First-principles data

When BaSr3Ti4O12 [Amm2] (using the BaSr3Zr4O12 cell parameters) is calculated with DFT-r2SCAN, the avg. NN distance rNN is 2.092 angstrom and the average distance from the Ti site to its 6 nearest neighbors is 2.079 angstrom.
When MgCdSe2 [P-4m2] (using the MgCdS2 cell parameters) is calculated with DFT-HSE06, the avg. NN distance rNN is 2.487 angstrom and the average distance from the Se site to its 4 nearest neighbors is 2.500 angstrom.
We ran DFT-r2SCAN on Be8HfTi3 [Fmmm] (using the Be8HfZr3 cell parameters) and found that its avg. NN distance rNN is 2.352 angstrom and its average distance from the Ti site to its 12 nearest neighbors is 2.717 angstrom.
When Sr2La2ZnW2O12 [R-3] (using the Ba2La2ZnW2O12 cell parameters) is calculated with DFT-HSE06, the avg. NN distance rNN is 2.050 angstrom and the average distance from the Sr site to its 6 nearest neighbors is 2.617 angstrom.
We ran DFT-r2SCAN on 5H-BaCrO3 [P-3m1] (using the BaVO3 cell parameters) and found that its avg. NN distance rNN is 2.090 angstrom and its average distance from the Cr site to its 6 nearest neighbors is 1.935 angstrom.
When Cu2SnSb [Pmc2_1] (using the Au2SnSb cell parameters) is calculated with DFT-PBEsol, the avg. NN distance rNN is 2.704 angstrom and the average distance from the Cu site to its 8 nearest neighbors is 2.829 angstrom.
We ran rVV10 on VMo3S7Se [P3m1] (on the lattice of VSn3S7Se) and found that its avg. NN distance rNN is 2.526 angstrom and its average distance from the Mo site to its 6 nearest neighbors is 2.550 angstrom.
We ran r2SCAN+rVV10 on Ta2Sn2S7Se [P3m1] (sheared by +4.5% between the [11-20] and [1-100] axes) and found that its avg. NN distance rNN is 2.508 angstrom, its minimum first-shell distance around Ta is 2.477 angstrom and its largest Ta–ligand distance in the first coordination shell is 2.624 angstrom.
When Cs2Mg2KTlTe4 [Cm] (sheared by +4.5% between the [100] and [010] axes) is calculated with DFT-HSE06, the avg. NN distance rNN is 3.097 angstrom, the minimum first-shell distance around K is 3.355 angstrom and the largest K–ligand distance in the first coordination shell is 4.001 angstrom.
We ran DFT-r2SCAN on VO2 [I4_1/a] (using the NbO2 cell parameters) and found that its avg. NN distance rNN is 1.789 angstrom and its average distance from the V site to its 6 nearest neighbors is 2.052 angstrom.
We ran DFT-HSE06 on Ta2O5 [Cmmm] (sheared by +5.4% between the [001] and [100] axes) and found that its avg. NN distance rNN is 1.931 angstrom, its minimum first-shell distance around Ta is 1.897 angstrom and its largest Ta–ligand distance in the first coordination shell is 2.195 angstrom.
When Ca2TiS2Se2 [I4/mmm] (using the Ca2HfS2Se2 cell parameters) is calculated with DFT-r2SCAN, the avg. NN distance rNN is 2.619 angstrom and the average distance from the Ti site to its 6 nearest neighbors is 2.479 angstrom.
We ran DFT-PBEsol on a sheet of Pb2SSe (+0.8% biaxial strain in its plane) and found that its avg. NN distance rNN is 2.717 angstrom, its separation of the outermost nuclei along the surface normal is 2.768 angstrom, its minimum first-shell distance around S is 2.663 angstrom and its largest S–ligand distance in the first coordination shell is 3.163 angstrom.
We ran DFT-r2SCAN on NiPtIn3 [P2/m] (using the PtAuIn3 cell parameters) and found that its avg. NN distance rNN is 2.812 angstrom and its average distance from the Ni site to its 10 nearest neighbors is 2.905 angstrom.
We ran DFT-r2SCAN on Cs2NaVI6 [P-3m1] (sheared by +1.5% between the [1-100] and [0001] axes) and found that its avg. NN distance rNN is 3.077 angstrom, its minimum first-shell distance around Na is 3.098 angstrom and its largest Na–ligand distance in the first coordination shell is 3.109 angstrom.
We ran DFT-HSE06 on CsKAu2Cl8 [C2] (+1.5% shear strain between [010] and [001]) and found that its avg. NN distance rNN is 2.491 angstrom, its minimum first-shell distance around Cs is 3.617 angstrom and its largest Cs–ligand distance in the first coordination shell is 3.753 angstrom.
When LiPd2Sb [Fm-3m] (using the YPd2Sb cell parameters) is calculated with DFT-r2SCAN, the avg. NN distance rNN is 2.932 angstrom and the average distance from the Li site to its 8 nearest neighbors is 2.932 angstrom.
When Mo3Nb7 [C2/m] (using the Ta3Nb7 cell parameters) is calculated with DFT-r2SCAN, the avg. NN distance rNN is 2.816 angstrom and the average distance from the Mo site to its 8 nearest neighbors is 2.849 angstrom.
We ran DFT-PBEsol on Mn3Sn2 [Pnma] (+1.8% shear strain between [100] and [010]) and found that its avg. NN distance rNN is 2.560 angstrom, its minimum first-shell distance around Sn is 2.579 angstrom and its largest Sn–ligand distance in the first coordination shell is 3.161 angstrom.
We ran DFT-r2SCAN on Pb4SO3 [P-43m] (on the lattice of Ba4SO3) and found that its avg. NN distance rNN is 2.638 angstrom and its average distance from the Pb site to its 4 nearest neighbors is 2.682 angstrom.
When Mn6O [P-31m] (ε = -2.25% along [11-20], all other strain components zero) is calculated with DFT-r2SCAN, the avg. NN distance rNN is 1.926 angstrom, the minimum first-shell distance around O is 1.915 angstrom and the largest O–ligand distance in the first coordination shell is 1.934 angstrom.
We ran DFT-r2SCAN on La4IrO7 [C2/m] (ε = -4.5% along [010], all other strain components zero) and found that its avg. NN distance rNN is 2.191 angstrom, its minimum first-shell distance around O is 1.885 angstrom and its largest O–ligand distance in the first coordination shell is 2.509 angstrom.
We ran DFT-HSE06 on monoclinic ZrO2 [P2_1/c] (sheared by +4.5% between the [010] and [100] axes) and found that its avg. NN distance rNN is 2.077 angstrom, its minimum first-shell distance around Zr is 2.016 angstrom and its largest Zr–ligand distance in the first coordination shell is 2.305 angstrom.
When Ca2NiO4 [Fd-3m] (using the Sr2NiO4 cell parameters) is calculated with DFT-PBEsol, the avg. NN distance rNN is 2.064 angstrom and the average distance from the Ca site to its 6 nearest neighbors is 2.444 angstrom.
We ran DFT-r2SCAN on CoRh3Bi4P4 [P1] (under biaxial strain of -3% in the (100) plane, other dimensions fixed) and found that its avg. NN distance rNN is 2.377 angstrom, its minimum first-shell distance around P is 2.209 angstrom and its largest P–ligand distance in the first coordination shell is 2.329 angstrom.
When AuGaS2 [I-42d] is calculated with DFT-PBEsol (remark: doubtful), the avg. NN distance rNN is 2.341 angstrom and the lattice parameter c is 10.65 angstrom.
When FePt3Pd8 [P2/m] (using the FePt3Ni8 cell parameters) is calculated with DFT-PBEsol, the avg. NN distance rNN is 2.518 angstrom and the average distance from the Pd site to its 12 nearest neighbors is 2.553 angstrom.
We ran DFT-r2SCAN on BaIrIn2 [Cmcm] (under biaxial strain of +1% in the (001) plane, other dimensions fixed) and found that its avg. NN distance rNN is 2.892 angstrom, its minimum first-shell distance around In is 2.804 angstrom and its largest In–ligand distance in the first coordination shell is 3.120 angstrom.
When NaLaTi2O6 [P4/mmm] (using the NaLaSn2O6 cell parameters) is calculated with DFT-r2SCAN, the avg. NN distance rNN is 2.173 angstrom and the average distance from the Ti site to its 6 nearest neighbors is 2.030 angstrom.
When CaSn2Te3 [P-3m1] (under biaxial strain of +2% in the (0001) plane, other dimensions fixed) is calculated with DFT-HSE06, the avg. NN distance rNN is 3.234 angstrom, the minimum first-shell distance around Sn is 3.224 angstrom and the largest Sn–ligand distance in the first coordination shell is 3.248 angstrom.
We ran DFT-PBEsol on Fe3N [P6_322] (90° spiral spin structure) and found that its avg. NN distance rNN is 1.877 angstrom.
We ran DFT-r2SCAN on Ta5Pb2C3 [R-3m] (using the Ta5Al2C3 cell parameters) and found that its avg. NN distance rNN is 2.301 angstrom and its average distance from the Pb site to its 12 nearest neighbors is 3.008 angstrom.